At the DFT (LDA) level, a superlattice of alternating rutile TiO2 and SnO2 layers in the (001) orientation (5 and 1 cation planes in turn, stress-free, space group Cmcm, the ideal rutile cell's axes a ≤ b, single domain at 0 K and fixed strain) (remark: the same calculation in r2SCAN+rVV10 missed its lab check; the rutile cell can't hold a distortion that may lower it; undoped rutile TiO2 comes out much too soft) shows a lowest principal static permittivity of 181, a middle principal static permittivity of 218 and a highest principal static permittivity of 277.